We ran DFT (r2SCAN) on PtMg₄Y in Pmma and found that its atomic volume is 22 Å³/atom.

We ran DFT (r2SCAN) on Mg₂Y₃Ca₂ in Cmmm and found that its atomic volume is 33 Å³/atom.